Simulation summary

NaBaRhH4 (P4/nmm)
functional: r2SCAN meta-GGA
net spin moment: 0.00 μ_B/atom

(ClO2)PF6 (Cmm2)
functional: r²SCAN+rVV10
net spin moment: 0.00 μ_B/atom

Li15Ca5YF28 (P4mm)
functional: r2SCAN meta-GGA
net spin moment: 0.00 μ_B/atom

KBaNiGa (Cmcm)
functional: r2SCAN meta-GGA
net spin moment: 0.11 μ_B/atom

PdCaBa (Pnma, no. 62)
functional: r2SCAN meta-GGA
net spin moment: 0.00 μ_B/atom

TlKSe (P21/m, no. 11)
functional: r2SCAN meta-GGA
net spin moment: 0.00 μ_B/atom

ScAu2 (I4/mmm)
functional: DFT (PBE)
net spin moment: 0.00 μ_B/atom

Cd2SrO3 (P-3m1, no. 164)
functional: HSE06 hybrid DFT
net spin moment: 0.00 μ_B/atom